Calculated properties

rhombohedral Ti₃Rh₄Au in R-3m was studied in WC (remark: doubtful: it includes the strain energy of another functional's geometry), where its formation energy from the elements equals -0.7 eV per atom.
A neutral S-on-Se antisite (site 1 of 2) in Cd4SSe2Te in Pma2 (32-atom cell) was studied in HSE06, where its calculated maximum gap around the Fermi energy equals 1.248 eV and its calculated HOMO-LUMO gap equals 1.248 eV.
Within PET-OMat-S (machine-learned potential), KScSe2 in P-3m1 is found to have a formation energy from the elements of -1.6 eV per atom.
Within BEEF-vdW, a neutral Sc-on-Zn antisite (site 4 of 4) in Mg3ScZn8 in P3m1 (36-atom cell, from the pure elements) (remark: doubtful: it includes the strain energy of another functional's geometry) is found to have a formation energy E_f of 0.7 eV.
A (110) slab of tetragonal Ir₃Ga₂Al in P4/mmm (8.5 Å thick layer) was studied in r2SCAN+SOC, where its WF equals 5.1 eV.
Within HSE06, a (110) slab of tetragonal SnPtO₄ in I4₁md (11.6 Å thick layer) is found to have an ionization potential (IP) of 7.9 eV.
Within HSE06, a neutral N vacancy defect (v_N) (site 3 of 7) in monoclinic InGa₄Al₂N₇ in Cm (cell size N_atoms = 42) is found to have a calculated HOMO-LUMO gap of 0.000 eV.
Within HSE06+BSE, a (11-20) slab of rhombohedral NaLuSe₂ in R-3m (4.0 Å thick layer) (remark: doubtful) is found to have a binding energy of the first direct exciton of 1.639 eV and a lowest optically allowed excitonic transition energy of 2.347 eV.
monoclinic Y₆AsSb₅ in C2/m was studied in SevenNet-l3i5 (machine-learned potential), where its bulk elastic modulus equals 62 GPa.
Sc substituting for Yb in YbIr2 in Fd-3m (1 in 8) was studied in OFR2, where its average DOS within approximately ±0.4 eV of the Fermi level equals 0.770 states/eV per atom.
Within WC, a neutral Sb vacancy in Ga6P5Sb in P3m1 (48-atom cell, from the pure elements) (remark: doubtful: it includes the strain energy of another functional's geometry) is found to have a formation energy E_f of 1.2 eV.
Within EAM (force field), a (001) slab of monoclinic Pd₈Au₃ in C2/m (9.7 Å thick layer) is found to have a surface energy σ of 1.6 J/m².